Computed values

At the r2SCAN+D4 level, ordered In₀.₂₅Ga₀.₇₅S (space group R3m) shows a computed minimum vertical band gap of 1.685 eV.